First-principles data

ZrSSe, sheet
functional: DFT (LDA)
remark: doubtful
electron affinity: 5.85 eV

ordered W0.5Mo0.5O3, ultrathin sheet, +2% equibiaxial in-plane strain
functional: DFT-r2SCAN
remark: doubtful
electron affinity: 7.37 eV

VCl3, sheet
functional: DFT-r2SCAN
electron affinity: 6.10 eV

SnMoS4, sheet, +3.2% biaxial strain in its plane
functional: DFT-HSE06
electron affinity: 6.01 eV

GeBiSbS4, ultrathin sheet
functional: SCAN+rVV10
remark: doubtful
electron affinity: 5.99 eV

B2NSb, ultrathin sheet, +1.5% equibiaxial in-plane strain
functional: DFT-PBEsol
electron affinity: 4.43 eV

ZnCl2 (zinc(II) chloride), ultrathin sheet
functional: DFT-PBEsol
electron affinity: 3.11 eV

InTe (indium(II) telluride), ultrathin sheet, in the InSe lattice
functional: DFT-PBEsol
electron affinity: 3.74 eV